First-principles data

transition state in the aqueous cleavage of the Ge-Si bond of Ge(GeH3)2(OH)-SiH3 (a cluster model of SiGe) by HF, 3 further explicit waters, etchant at 1 mol/L, direct path with no adduct; at this point: Ge-F forms, Ge-Si breaks and 2 H transfers / B3LYP-D4/C-PCM / Ge-Si distance (bond to the leaving group): 3.909 Å / magnitude of the imaginary frequency: 642 cm-1 / Ge-F distance (forming bond): 1.832 Å / angle between the forming bond and the bond to the leaving group: 179 degrees
gaseous TeBr3, name: tellurium tribromide / binary-encounter-Bethe (BEB) theory on Hartree-Fock orbitals with an ωB97M-V threshold (remark: not checked against measurements) / electron-impact ionization rate coefficient (Maxwellian electrons, kT = 2 eV): 5.7e-16 m³/s / electron-impact ionization rate coefficient (Maxwellian electrons, kT = 3 eV): 4.5e-15 m³/s / electron-impact ionization rate coefficient (Maxwellian electrons, kT = 5 eV): 2.8e-14 m³/s / electron-impact ionization rate coefficient (Maxwellian electrons, kT = 10 eV): 1.3e-13 m³/s